Simulation summary

bare TiN(100) slab, dicarbonyl(cyclopentadienyl)(ethyl)ruthenium adsorbed on a full inhibitor layer of aniline (bound by aniline → C6H6N* + ½ H2; 4.5 per nm²), less one molecule per cell,, supercell area of 1.78 nm² | rev-vdW-DF2//r2SCAN+rVV10 (remark: not checked against measurements) | molecular adsorption energy (negative if bound): -0.57 eV
chlorinated monoclinic HfO2(-111), with 2.3 terminal Cl and 6.9 bridging Cl per nm², Mo(CO)6 adsorbed, 1.31 nm² cell | r2SCAN+rVV10 (remark: not checked against measurements; includes the strain of a crowded layer) | molecular adsorption energy (negative if bound): -0.48 eV
amorphous SiO2 with 4.1 OH/nm², bis(cyclopentadienyl)nickel adsorbed on a full inhibitor layer of (dimethylamino)trimethylsilane (bound by SiMe3(NMe2) + H* → SiC3H9* + C2H7N; 2.8 per nm²), supercell area of 1.45 nm² | r2SCAN+rVV10 (remark: not checked against measurements; one patch of a glass that a learned potential made; the slab has a lower form) | molecular adsorption energy (negative if bound): -0.55 eV
W(110)-(2×1)-O (0.5 ML, threefold hollow sites), MoCl5 adsorbed on a full inhibitor layer of butanethiol (bound by BuSH → C4H9S* + ½ H2; 5.3 per nm²), supercell area of 1.70 nm² | rev-vdW-DF2//r2SCAN+rVV10 (remark: not checked against measurements; the adsorbed precursor is ionized, so this holds only at about one per cell) | molecular adsorption energy (negative if bound): -1.14 eV